Crystal, System, Method, Mean oxygen-copper bond length to the surface [Å], Mean Bader charge of the largest adsorbed fragment of a molecule [e], "Δμz of the cell relative to the uninhibited surface, with z along the outward normal and positive meaning positive end outward [e Å]"
bare Cu(111), "full inhibitor layer of hexafluoroacetylacetone (enol) (bound by Hhfac → C5HO2F6* + ½ H2), 1.48 nm² cell, 2.7 molecules per nm²", r2SCAN+rVV10, 2.11, -0.85, 0.16
native copper oxide modeled as Cu2O(100) with 5.6 bridging OH nm⁻², "inhibitor layer of acetylacetone (enol) (bound by Hacac + OH* → C5H7O2* + H2O), 0.7 molecules per nm² in a 1.43 nm² surface cell", r2SCAN+rVV10, 2.00, -0.73, 0.25